DFT results

According to PBEsol, the (110) surface of TiTaRu2 [P4/mmm] (4.4 Å film) has an E$_{vac}$ − E$_F$ of 4.39 eV.